Computed values

ordered Hf0.5Zr0.5CoAs (P-4m2) | PBEsol+U | C13 106.2 GPa | C33 311.8 GPa | C44 86.44 GPa | polycrystalline Poisson's ratio ν (Hill average) 0.275 | longitudinal sound velocity vl (polycrystalline) 5.593 km s⁻¹ | shear sound speed (polycrystalline) 3.118 km s⁻¹